crystal, symmetry, method, result
Cu₇Ag₁₆KP₈S₃₂, "I4̄, No. 82", r²SCANh, calculated band gap with SOC 2.13 eV; mass per unit volume 4.41 g cm⁻³; energy above the convex hull of competing phases 37 meV/atom
Al₆Ga₁₆In₈MgPoO₄₈, "C2, No. 5", HSEsol, calculated band gap with SOC 3.36 eV; mass per unit volume 5.99 g cm⁻³; energy above the convex hull of competing phases 64 meV/atom
Sr24ZrSn3O32, Pm-3m, r²SCANh, calculated band gap with SOC 4.00 eV; mass per unit volume 4.91 g cm⁻³; energy above the convex hull of competing phases 28 meV/atom
AlGa₇Cd₁₆Ag₈S₃₂, "Cm, No. 8", r²SCANh, calculated band gap with SOC 2.28 eV; mass per unit volume 4.66 g cm⁻³; energy above the convex hull of competing phases 0 meV/atom
Ti₇Pb₂₄SiO₄₀, "P1, No. 1", r²SCANh, calculated band gap with SOC 3.42 eV; mass per unit volume 7.74 g cm⁻³; energy above the convex hull of competing phases 31 meV/atom
Ga₇AlB₈F₃₂, "I4̄2m, No. 121", HSE06, calculated band gap with SOC 5.21 eV
Sn₇TiO₁₆, "Immm, No. 71", HSE06, calculated band gap with SOC 3.38 eV
AlSb₂₄As₇S₄₈, "Cm, No. 8", HSE06, calculated band gap with SOC 1.94 eV